Calculated properties

With r²SCAN on r²SCAN+rVV10 geometries, we obtain for a C atom (in C4H10Ga; bonded to 2 H, C and Ga; one of 2 alike) of the adsorbed product of the step N-H* + GaEt3 → N-GaEt2* + C2H6 on β-Si3N4(0001) with 6.0 NH2 and 6.0 NH per nm² (coverage 0.67 per nm²) (remark: the product may have lower forms) a Bader atomic charge q(C) in the electronic ground state of -0.34 e, a Bader charge on C in the core-hole state, including the charge of the hole of -1.15 e, a Bader electrons gained by the adsorbate upon core-hole creation (overestimates the charge transfer) of 0.20 and a spread of initial-state C 1s binding-energy shifts over like sites (maximum minus minimum) of 0.19 eV. With r²SCAN on r²SCAN+rVV10 geometries, we obtain for a C atom (in a molecule with no bond to the surface; bonded to 2 H, C and P) of intact adsorbed BuPO3H2 on amorphous SiO2 with 4.1 Si-CH3 per nm² (coverage 0.69 per nm²) (remark: one small patch, and a learned potential made the glass) a Bader atomic charge q(C) in the electronic ground state of -0.62 e, a Bader charge on C in the core-hole state, including the charge of the hole of -1.36 e and a Bader electrons gained by the adsorbate upon core-hole creation (overestimates the charge transfer) of 0.06. Calculations on a C atom (in C5H14AlO; bonded to 3 H and C; one of 2 alike) of reacted AlMe2(OiPr) (turned into C5H14AlO (with H from the slab, on O)) on TiN(111) with a mixed O/OH termination (O:OH = 2:1) filling all sites of the next N layer (adsorbed at an areal density of 1.08/nm²) with r²SCAN on r²SCAN+rVV10 geometries (remark: an idealized termination; other products may be lower; the hole is probably overscreened in this small cell) yield a Bader charge on C in the core-hole state, including the charge of the hole of -1.14 e and a Bader electrons gained by the adsorbate upon core-hole creation (overestimates the charge transfer) of 0.39. Calculations on a C atom (in C4H12N2Sn; bonded to 3 H and N; one of 4 alike) of reacted Sn(NMe2)4 (split into C4H12N2Sn (on W) and 2 × C2H6N (on W)) on clean W(110) surface (adsorbed at an areal density of 0.88/nm²) with r²SCAN on r²SCAN+rVV10 geometries (remark: other products may be lower; the hole is probably overscreened in this small cell; a charge-transfer final state, so the main line may lie higher) yield a Bader charge on C in the core-hole state, including the charge of the hole of -0.74 e and a Bader electrons gained by the adsorbate upon core-hole creation (overestimates the charge transfer) of 0.75. Calculations on a C atom (in C11H24HfN3; bonded to H, 2 C and Hf; one of 5 alike) of reacted HfCp(NMe2)3 (turned into C11H24HfN3 (with H from the slab, on O)) on monoclinic ZrO2(-111) hydroxylated to 4.5 bridged OH groups/nm² (adsorbed at an areal density of 0.75/nm²) with r²SCAN on r²SCAN+rVV10 geometries (remark: other products may be lower) yield a Bader atomic charge q(C) in the electronic ground state of -0.12 e, a Bader charge on C in the core-hole state, including the charge of the hole of -1.28 e, a Bader electrons gained by the adsorbate upon core-hole creation (overestimates the charge transfer) of 0.11 and a spread of initial-state C 1s binding-energy shifts over like sites (maximum minus minimum) of 0.07 eV. Calculations on a C atom (bonded to H, 2 C and Mg; one of 4 alike) of intact adsorbed MgCp2 on clean Si(100)-p(2×2) with buckled dimers (adsorbed at an areal density of 0.85/nm²) with r²SCAN on r²SCAN+rVV10 geometries (remark: partly dissociated, with a bond stretched by over 18%; less sure, as electrons probably drifted into a level that the hole pulls down) yield a Bader charge on C in the core-hole state, including the charge of the hole of -1.30 e and a Bader electrons gained by the adsorbate upon core-hole creation (overestimates the charge transfer) of 0.34. Calculations on a C atom (in C2H5Ga; bonded to 3 H and C) of reacted GaEt3 (split into C2H5Ga (on Al and Ru) and 2 × C2H5 (on Ru)) on bare, unpassivated (110) RuAl (adsorbed at an areal density of 1.00/nm²) with r²SCAN on r²SCAN+rVV10 geometries (remark: other products may be lower; the hole is probably overscreened in this small cell; a charge-transfer final state, so the main line may lie higher) yield a Bader charge on C in the core-hole state, including the charge of the hole of -1.10 e and a Bader electrons gained by the adsorbate upon core-hole creation (overestimates the charge transfer) of 0.78. With r²SCAN on r²SCAN+rVV10 geometries, we obtain for a C atom (bonded to 3 H and Si; one of 3 alike) of intact adsorbed trimethyl(pyrrolidino)silane on amorphous HfO2 bearing 6.7 OH groups per square nanometer (adsorbed at an areal density of 0.84/nm²) (remark: one small patch, and a learned potential made the glass) a Bader atomic charge q(C) in the electronic ground state of -0.74 e, a Bader charge on C in the core-hole state, including the charge of the hole of -1.39 e, a Bader electrons gained by the adsorbate upon core-hole creation (overestimates the charge transfer) of 0.08 and a spread of initial-state C 1s binding-energy shifts over like sites (maximum minus minimum) of 0.36 eV. With r²SCAN on r²SCAN+rVV10 geometries, we obtain for a C atom (in C8H24N4Ta; bonded to 3 H and N; one of 8 alike) of reacted Ta(NMe2)5 (split into C8H24N4Ta (on Rh) and C2H6N (on Rh)) on clean Rh(111) surface (adsorbed at an areal density of 1.01/nm²) (remark: other products may be lower; the hole is probably overscreened in this small cell; a charge-transfer final state, so the main line may lie higher) a Bader charge on C in the core-hole state, including the charge of the hole of -0.76 e and a Bader electrons gained by the adsorbate upon core-hole creation (overestimates the charge transfer) of 0.80. Calculations on a C atom (bonded to 2 C and N) of intact adsorbed aniline on Al2O3 (amorphous, 7.2 surface F per nm²) (adsorbed at an areal density of 0.90/nm²) with r²SCAN on r²SCAN+rVV10 geometries (remark: one small patch, and a learned potential made the glass; the surface is metastable, as it has a lower form; a bond of the surface opens) yield a Bader atomic charge q(C) in the electronic ground state of 0.12 e, a Bader charge on C in the core-hole state, including the charge of the hole of -0.89 e and a Bader electrons gained by the adsorbate upon core-hole creation (overestimates the charge transfer) of 0.08. Calculations on a C atom (bonded to 2 H and 2 C; one of 2 alike) of intact adsorbed BuNH2 on Ru(0001), with a full layer of H in fcc hollows (coverage 0.99 per nm²) with r²SCAN on r²SCAN+rVV10 geometries yield a Bader atomic charge q(C) in the electronic ground state of 0.03 e. With r²SCAN on r²SCAN+rVV10 geometries, we obtain for a C atom (bonded to 2 H, N and C) of gaseous butylamine (BuNH2) (molecule in isolation) a Bader atomic charge q(C) in the electronic ground state of 0.38 e and a Bader charge on C in the core-hole state, including the charge of the hole of -0.73 e. With r²SCAN on r²SCAN+rVV10 geometries, we obtain for a C atom (bonded to 3 H and N; C-N 1.48 Å; one of 5 alike) of intact adsorbed HfCp(NMe2)3 on Mo(110) with half a monolayer of O adsorbed at three-fold hollows in a (2×1) pattern (adsorbed at an areal density of 0.89/nm²) (remark: at best metastable, as a reacted form is lower) a Bader atomic charge q(C) in the electronic ground state of 0.30 e, a Bader charge on C in the core-hole state, including the charge of the hole of -0.83 e, a Bader electrons gained by the adsorbate upon core-hole creation (overestimates the charge transfer) of 0.42 and a spread of initial-state C 1s binding-energy shifts over like sites (maximum minus minimum) of 0.29 eV. With r²SCAN, we obtain for C trapped at a vacancy of Co in CoAl (Pm-3m) (C next to 1 Co and 4 Al) (remark: run without spin, though r2SCAN would give the crystal moments) a net Bader charge of carbon of -2.12 e and a QTAIM atomic basin volume of C of 14.2 Å³. Calculations on a C atom (in C5H16NSi, which has no bond to the surface; bonded to 3 H and Si; C-Si 1.86 Å) of reacted SiMe3(NMe2) (turned into C5H16NSi (with H from the slab, with no bond to the surface)) on hydroxylated (001) face of anatase-phase TiO2 bearing 4.7 terminal OH groups per square nanometer (adsorbed at an areal density of 0.78/nm²) with r²SCAN on r²SCAN+rVV10 geometries (remark: the real surface's full reconstruction is left out; other products may be lower) yield a Bader atomic charge q(C) in the electronic ground state of -0.73 e, a Bader charge on C in the core-hole state, including the charge of the hole of -1.40 e and a Bader electrons gained by the adsorbate upon core-hole creation (overestimates the charge transfer) of 0.06. With r²SCAN on r²SCAN+rVV10 geometries, we obtain for a C atom (bonded to H, C and N; one of 2 alike) of gaseous 1,3-dimethylimidazol-2-ylidene (IMe) (molecule in isolation) a Bader atomic charge q(C) in the electronic ground state of 0.42 e and a Bader charge on C in the core-hole state, including the charge of the hole of -0.78 e. With r²SCAN on r²SCAN+rVV10 geometries, we obtain for a C atom (in C3H9Si; bonded to 3 H and Si; one of 3 alike) of the adsorbed product of the step N-H* + SiMe3(NMe2) → N-SiMe3* + HNMe2 on GaN(10-10) with one NH2 adsorbed at each top-layer Ga site and one H at each top-layer N site (adsorbed at an areal density of 1.01/nm²) (remark: the product may have lower forms) a Bader atomic charge q(C) in the electronic ground state of -0.69 e, a Bader charge on C in the core-hole state, including the charge of the hole of -1.38 e and a Bader electrons gained by the adsorbate upon core-hole creation (overestimates the charge transfer) of 0.12. With r²SCAN on r²SCAN+rVV10 geometries, we obtain for a C atom (bonded to O and W; one of 5 alike) of intact adsorbed W(CO)6 on bare amorphous InGaZnO4 (coverage 0.86 per nm²) (remark: one small patch, and a learned potential made the glass; a bond of the surface opens) a Bader atomic charge q(C) in the electronic ground state of 0.89 e and a spread of initial-state C 1s binding-energy shifts over like sites (maximum minus minimum) of 0.47 eV. Calculations on a C atom (in C5H7O2; bonded to O and 2 C; one of 2 alike) of reacted acetylacetone (enol) (split into C5H7O2 (on Zn) and H (on O)) on hydroxylated wurtzite ZnO(0001) (5.6 bridging OH/nm²) (adsorbed at an areal density of 0.92/nm²) with r²SCAN on r²SCAN+rVV10 geometries (remark: the slab has an unscreened polarization field; other products may be lower) yield a Bader atomic charge q(C) in the electronic ground state of 0.74 e. With r²SCAN, we obtain for a W-for-Si substitution (W_Si) in 4H-carborundum (4H polytype, +2 charge state, Si site with 4 C neighbors at 1.88–1.89 Å) a q_Bader(C) averaged over 4 atoms 2.0 Å from the defect center of -2.26 e, a Bader charge of one C atom 3.1 Å from the defect center of -2.72 e, a q_Bader(Si) averaged over 9 atoms 3.1 Å from the defect center of 2.74 e and a Bader charge of one Si atom 3.2 Å from the defect center of 2.72 e. Calculations on a C atom (bonded to H, N and 2 C; C-N 1.46 Å, C-C 1.52 to 1.53 Å) of gaseous 1,3-diisopropyltriazene (Htriaz) (molecule in isolation) with r²SCAN on r²SCAN+rVV10 geometries yield a Bader atomic charge q(C) in the electronic ground state of 0.44 e and a Bader charge on C in the core-hole state, including the charge of the hole of -0.73 e. Calculations on a C atom (in C3H11AlN; bonded to 3 H and N; one of 3 alike) of reacted AlH3(NMe3) (split into C3H11AlN (on Cu) and H (on Cu)) on clean Cu(111) surface (adsorbed at an areal density of 1.14/nm²) with r²SCAN on r²SCAN+rVV10 geometries (remark: other products may be lower; the hole is probably overscreened in this small cell) yield a Bader charge on C in the core-hole state, including the charge of the hole of -0.82 e and a Bader electrons gained by the adsorbate upon core-hole creation (overestimates the charge transfer) of 0.60. With r²SCAN, we obtain for C_i migration in iridium monosilicide (IrSi) (Pnma, #62) ((100) in-plane diffusion, highest-lying saddle configuration, carbon neighboured by 2 Si and 2 Ir) a net Bader charge of carbon of -1.39 e and a QTAIM atomic basin volume of C of 10.3 Å³. Calculations on a C atom (in C3H9Si; bonded to 3 H and Si; one of 3 alike) of the adsorbed product of the step O-H* + SiMe3(NMe2) → O-SiMe3* + HNMe2 on (OH + H)/Ge(100)-(2×1) (one pair per dimer, all OH on one side of the row) (adsorbed at an areal density of 0.78/nm²) with r²SCAN on r²SCAN+rVV10 geometries (remark: the product may have lower forms) yield a Bader atomic charge q(C) in the electronic ground state of -0.71 e, a Bader charge on C in the core-hole state, including the charge of the hole of -1.39 e, a Bader electrons gained by the adsorbate upon core-hole creation (overestimates the charge transfer) of 0.10 and a spread of initial-state C 1s binding-energy shifts over like sites (maximum minus minimum) of 0.12 eV.